DFT results

C (carbon), Li(C) center in a sheet, 1.39% Li
functional: r2SCAN+rVV10
remark: doubtful
work function Φ: 3.84 eV

Pd2TeSe3, ultrathin sheet
functional: DFT-PBE
remark: doubtful
electron affinity χ: 4.01 eV

AgTaO3 (silver tantalate) (#167), (11-20) slab, 8.2 Å film
functional: DFT-PBEsol
computed E_g (direct): 1.900 eV

PdNb2S6, neutral V(S) center (site 2 of 3) in a sheet, 27-atom cell
functional: DFT (r2SCAN)
thickness between the outermost atoms: 3.636 Å
average outward movement of the atoms coordinating the defect site: 0.027 Å
maximum atomic displacement in the host lattice: 0.285 Å

marcasite-type FeP2 (Pnnm), (010) surface, 11.2 Å film
functional: DFT-PBEsol
remark: doubtful
surface energy: 2.06 J m-2

MgZnSiGeO6 (#146)
functional: DFT-PBE
remark: doubtful
directional harmonic mean hole mass ⟨1/m_h*⟩⁻¹: 2.917 m_e

NbLi (Pm-3m)
functional: DFT (r2SCAN)
volume: 15.2 A^3/atom

Ru2HgSi (#123), (1 1 0) slab, 8.3 Å film
functional: DFT-PBE
density of states N(E) averaged over approximately E_F ± 0.2 eV: 1.050 states/eV per atom

Cd4SeS3 (#215)
functional: MACE-MPA-0 (machine-learned potential)
shear modulus (VRH average): 13.85 GPa
E_VRH: 37.91 GPa
ΔH_mix relative to CdSe (F-43m) and CdS (F-43m): 3.616 meV atom⁻¹
Poisson's ratio (Voigt–Reuss–Hill average): 0.368
longitudinal wave speed c_L in a polycrystal: 3.736 km s⁻¹
shear sound speed (polycrystalline): 1.705 km s⁻¹

SrPbTi2O6 (#225)
functional: revTPSS
remark: doubtful: it includes the strain energy of another functional's geometry
ΔH_mix relative to SrTiO3 (Pm-3m) and PbTiO3 (Pm-3m): -0.829 meV atom⁻¹

MgCo3O4 (C2/m), (100) surface, 14.3 Å film
functional: PET-OMat-S (machine-learned potential)
remark: not the ground state
surface energy: 1.68 J m-2

BaO2 (barium peroxide) (#62), neutral V(O) center (site 2 of 2), 24-atom cell, O-rich
functional: DFT-PBEsol
remark: doubtful: it includes the strain energy of another functional's geometry
formation energy: 0.65 eV

HfZrN2S (#8)
functional: MACE-MPA-0+D3(BJ) (machine-learned potential)
shear modulus (VRH average): 59.47 GPa
E_VRH: 159.3 GPa
highest Gamma-point phonon wavenumber of the calculated cell: 598.5 cm^-1
Poisson's ratio (Voigt–Reuss–Hill average): 0.340
longitudinal wave speed c_L in a polycrystal: 5.570 km s⁻¹
shear sound speed (polycrystalline): 2.745 km s⁻¹

Fe3PtPdNi (Pm)
functional: DFT-PBEsol
a: 3.700 Å
unit-cell parameter b: 3.686 Å
c lattice constant: 5.802 Å
theoretical density: 11.68 g/cm3
nearest-neighbor distance averaged over all atoms: 2.557 Å
Pt–neighbour distance averaged over the 12 closest atoms: 2.620 Å

InGaAlN3 (P21), (001) surface, 9.8 Å film
functional: PBE0@PBE
computed band gap: 3.48 eV

antiferrodistortive STO, (1 0 0) slab, 10.9 Å film
functional: DFT (LDA)
electron affinity χ: 4.06 eV
experiment: SrTiO3 (Pm-3m): electron affinity = 3.9 eV

LiBO2 (lithium metaborate) (#14), (0 1 0) slab, 8.7 Å film
functional: DFT (r2SCAN)
electron affinity χ: 0.74 eV

GaAlAs2 (P1), Mg substituting for Al (site 1 of 3), 1 in 6
functional: WC
computed maximum gap around the Fermi energy: 0.587 eV
computed energy of the lowest unoccupied state relative to the highest occupied state: 0.000 eV

WTiMo2Te8 (#156)
functional: rev-vdW-DF2
density of states N(E) averaged over approximately E_F ± 0.4 eV: 0.304 states/eV per atom

Ge5Si7 (Cm), neutral Ge vacancy (site 5 of 5), 36-atom cell, Si-rich
functional: rSCAN
remark: doubtful: it includes the strain energy of another functional's geometry
formation energy: 3.29 eV

InGa2PSb2 (#44), (0 1 0) slab, 8.6 Å film
functional: PBE+D3
electron affinity χ: 4.10 eV

RhIrO4 (#65), (1 0 0) slab, 12.8 Å film
functional: SevenNet-0 (machine-learned potential)
surface energy: 1.02 J m-2

HfGeSi4N8 (#6)
functional: DFT-PBEsol
theoretical density: 4.822 g/cm3
nearest-neighbor distance averaged over all atoms: 1.761 Å
a: 7.803 Å
unit-cell parameter b: 3.015 Å
c lattice constant: 7.827 Å
interaxial angle β in the conventional cell: 117.2 degrees

HfZrMo2S8 (#6)
functional: r2SCAN+D3(BJ)
remark: doubtful
density of states N(E) averaged over approximately E_F ± 0.4 eV: 0.150 states/eV per atom